Q: What does N12 give for HfZr<sub>2</sub>MoN<sub>4</sub> (#156)?
A: The density of states within about 0.2 eV of the Fermi energy is 0.561 states/eV per atom.

Task: estimate the HSE06 result for NbV<sub>2</sub> (#227).
Answer: calculated band gap 0.0 eV

Q: What does SOGGA give for Hg2ZnSe3 (P3m1) (at 4 GPa)?
A: The lowest optical phonon frequency at Γ (imaginary shown as negative) is 11.09 1/cm.

Task: estimate the PBEsol result for Zr<sub>3</sub>Ti<sub>6</sub>CN<sub>2</sub> (#12) (+1.6% (001) biaxial strain).
Answer: density of states within about 0.4 eV of the Fermi energy 0.731 states/eV per atom, elastic strain energy 6.411 meV/atom and ⟨σ<sub>∥</sub>⟩ (tension positive) 4.216 GPa

Q: What does r2SCAN give for Na2LaTlI6 (R3)?
A: The calculated band gap is 3.2 eV.

Task: estimate the vdW-DF3-opt2 result for TaZnRhAl (#216).
Answer: cell volume per atom 15 Å3/atom

Q: What does PBEsol give for Zr<sub>2</sub>PdAu (#123)?
A: The lowest optical phonon frequency at Γ (imaginary shown as negative) is 70.26 1/cm, the ρ<sub>ab</sub> (phonon-limited, 300 K) is 21.64 uOhm cm, the phonon-induced electrical resistivity in the c direction at 300 K is 20.98 uOhm cm, the dimensionless electron–phonon coupling λ<sub>el</sub>-ph is 0.812 and the 300 K electron mean free path is 3.452 nm.

Task: estimate the HISS result for chalcopyrite AgInS<sub>2</sub> (#122) (-1% uniaxial strain parallel to [100]).
Answer: calculated band gap 2.1 eV
In experiments on unstrained AgInS2 (chalcopyrite, I-42d), the band gap is 1.9 eV (direct, at unspecified low temperature, electroreflectance).